Calculated properties

## SnPbYI7 [No. 8]
TASK results
effective mass of electrons: 0.45 m_0

## Ca2PdH4 [No. 139]
DFT (PBEsol) results
effective mass of electrons: 0.20 m_0

## Pb2SiO4 (lead orthosilicate) [No. 139]
DFT (PBEsol) results
effective mass of electrons: 0.32 m_0

## Ga2Al2B3P7 [No. 44]
HSE06 hybrid DFT results
effective mass of electrons: 0.34 m_0

## Cs2TeO4 (cesium tellurate) [No. 139]
r2SCAN meta-GGA results
effective mass of electrons: 0.73 m_0

## Ba5S4Se [C2/m]
mTASK results
remark: doubtful
effective mass of electrons: 0.47 m_0

## CaZnOSe [No. 186]
SCAN results
effective mass of electrons: 0.22 m_0

## CsRbF2 [P4/mmm]
SCAN+rVV10 results
effective mass of electrons: 0.52 m_0

## AlGaSe5 [I-4]
DFT (PBEsol) results
effective mass of electrons: 0.21 m_0

## Rb2BaCd2O4 [No. 12]
DFT (PBEsol) results
effective mass of electrons: 0.41 m_0

## Cs3Ag2Cl2Br3 [No. 139]
r2SCAN meta-GGA results
effective mass of electrons: 0.40 m_0

## Rb2LuInI6 [No. 225]
DFT (PBEsol) results
effective mass of electrons: 0.31 m_0

## Zn3HfTi2N6 [No. 12]
r2SCAN meta-GGA results
remark: doubtful
effective mass of electrons: 0.77 m_0

## RbAlPH [P63mc]
optPBE-vdW results
effective mass of electrons: 0.46 m_0

## BeZn3SeTe2S [No. 25]
vdW-DF3-opt2 results
effective mass of electrons: 0.15 m_0

## Sc2InAlN4 [P2/m]
mBJ results
effective mass of electrons: 0.65 m_0

## CaCu2SeS [No. 12]
r²SCAN-L results
effective mass of electrons: 0.18 m_0

## Rb2K2AuICl2 [P2/m]
WC results
effective mass of electrons: 0.62 m_0

## MgAg2SiSSe3 [No. 8]
BLYP results
effective mass of electrons: 0.14 m_0

## CsK3Au2Bi2 [No. 6]
TASK results
effective mass of electrons: 0.42 m_0

## InAl2GaTeSe3 [No. 8]
rev-vdW-DF2 results
effective mass of electrons: 0.16 m_0

## AgZn2InO4 [I-42m]
HISS results
effective mass of electrons: 0.26 m_0

## CsRbLi2Br4 [No. 38]
DFT (PBEsol) results
effective mass of electrons: 0.36 m_0

## CsKAgSb [No. 11]
BEEF-vdW results
effective mass of electrons: 0.28 m_0

## Rb2AgTlI4 [No. 10]
r2SCAN meta-GGA results
effective mass of electrons: 0.45 m_0

## Y2InGaN4 [No. 38]
DFT (PBEsol) results
effective mass of electrons: 0.21 m_0

## ordered Sn0.2Ge0.1Si0.7 [No. 44]
HSE06 hybrid DFT results
effective mass of electrons: 0.29 m_0

## CdInPSe [No. 160]
DFT (PBEsol) results
effective mass of electrons: 0.04 m_0

## La2VAsO8 [I-4m2]
r2SCAN meta-GGA results
effective mass of electrons: 2.35 m_0

## Cu2InAlTe4 [No. 121]
r2SCAN meta-GGA results
remark: doubtful
effective mass of electrons: 0.10 m_0

## ZrGeO4 (zirconium germanate) [No. 65]
DFT-LDA results
effective mass of electrons: 0.38 m_0

## GePtO4 [No. 10]
DFT (PBEsol) results
effective mass of electrons: 2.03 m_0